Simulation summary

- BaIrInSn [R3m], 119Sn Mössbauer spectrum: DFT (r2SCAN) Sn isomer shift δ (vs. CaSnO3 or SnO2) 1.84 mm/s, tin quadrupole splitting Δ -1.27 mm/s, electric field gradient V_zz at Sn 15.3 ×10²¹ V/m², asymmetry parameter of the electric field gradient at Sn 0.00
- Mg3Ni2Sn [Fd-3m, no. 227], Mössbauer hyperfine parameters of 119Sn: DFT (r2SCAN) Sn isomer shift δ (vs. CaSnO3 or SnO2) 1.59 mm/s, tin quadrupole splitting Δ 1.18 mm/s, electric field gradient V_zz at Sn -14.3 ×10²¹ V/m², asymmetry parameter of the electric field gradient at Sn 0.00
- BeSnN2 [Pna21, no. 33], Mössbauer hyperfine parameters of 119Sn: DFT (r2SCAN) Sn isomer shift δ (vs. CaSnO3 or SnO2) 1.02 mm/s, tin quadrupole splitting Δ 0.41 mm/s, electric field gradient V_zz at Sn -4.80 ×10²¹ V/m², asymmetry parameter of the electric field gradient at Sn 0.47
- ZrVSn [P4/nmm, no. 129], Mössbauer hyperfine parameters of 119Sn: DFT (r2SCAN) Sn isomer shift δ (vs. CaSnO3 or SnO2) 1.66 mm/s, tin quadrupole splitting Δ 0.15 mm/s, electric field gradient V_zz at Sn -1.84 ×10²¹ V/m², asymmetry parameter of the electric field gradient at Sn 0.00